[DFT-PBEsol] boron antimonide, 2D sheet: ionization potential = 4.6 eV
[DFT-PBEsol] Cd2ZnCl6, sheet, on the lattice of Mg2ZnCl6: ionization potential = 7.7 eV
[PBEsol+D3(BJ)] bismuth bromide, 2D sheet: ionization potential = 7.0 eV
[DFT-PBEsol] Ga₄Te₂SeS, 2D sheet, uniaxial Δa/a0 = -1%, with a the shortest lattice vector (remark: doubtful): ionization potential = 5.4 eV
[HSE06@PBE] hafnium disulfide, 2D sheet: ionization potential = 6.9 eV
[DFT-PBEsol] WTeSe, sheet, +0.75% biaxial strain in its plane: ionization potential = 4.9 eV
[DFT (LDA)] tin monoxide, 2D sheet: ionization potential = 5.7 eV
[DFT-PBEsol] antimony triiodide, 2D sheet, under an in-plane biaxial strain of +0.8%: ionization potential = 6.1 eV
[DFT-r2SCAN] AlPN₂, 2D sheet, under an in-plane biaxial strain of +1.6%: ionization potential = 6.1 eV
[HSE06@PBE] WMoS4, sheet, +2% uniaxial strain in its plane, at right angles to a shortest lattice vector, other dimensions held: ionization potential = 5.9 eV
[r2SCAN+D3(BJ)] BiSbTe₃, 2D sheet (remark: doubtful): ionization potential = 5.3 eV
[LAK] GaIn₅Te₂Se₄, 2D sheet, under an in-plane biaxial strain of +3% (remark: doubtful): ionization potential = 6.0 eV